compound  symmetry  system  theory  remark  result
SnPbSTe  R3m, no. 160  -  GLLB-SC  -  electron effective mass 0.16 m_0
zinc-blende gallium monoarsenide  F-43m, no. 216  neutral interstitial As, 32 atoms per supercell  PBEsol  doubtful  total magnetization of the cell 0.904 μ_B
intermetallic PtIn2  -  (111) film, thickness t ≈ 15 Å  PBEsol  -  work function 4.17 eV
wurtzite AlP  P63mc  (10-10) surface, 10.0 Å film  PBEsol  -  EA 3.98 eV
LaSi2NbO8  I-4m2, no. 119  -  MACE-MPA-0 (machine-learned potential)  -  bulk modulus B_0 163 GPa
gallium aluminum antimonide GaAlSb2  Cm, no. 8  neutral Ga-site vacancy (site 1 of 3), 36 atoms per supercell  PBE  -  calculated max. energy gap near E_F 0.314 eV; calculated HOMO-LUMO gap 0.000 eV
Al2In3ScY2N8  Pm, no. 6  -  vdW-DF  doubtful: it includes the strain energy of another functional's geometry  E_form -0.92 eV atom⁻¹
GaInPSb  Pmm2, no. 25  neutral Ga-site vacancy, 32 atoms per supercell, pure elements as reference  revPBE+D3(BJ)  doubtful: it includes the strain energy of another functional's geometry  ΔE_f 2.15 eV
MgZn3O4  P3m1  neutral O vacancy (site 3 of 4), 32-atom cell, from the pure elements  PBE+D3  -  ΔE_f 5.51 eV
MoWCSi  P3m1, no. 156  neutral W-site vacancy, 36 atoms per supercell  revTPSS  -  density of states within about 0.4 eV of the Fermi energy 0.551 states/eV per atom
Sn2Pb3Se2Te3(010) surface  Imm2, no. 44  6.3-Å-thick slab  HSE06  -  EA 3.09 eV
chalcopyrite SnMgAs2  -  Ga substitutional on Mg, 12.5% Ga substitution  PBE  -  cell parameter a 6.152 angstrom; lattice parameter c 12.08 angstrom; mean dopant–neighbour distance over the 4 closest atoms 2.541 angstrom; volume change per atom -0.019 %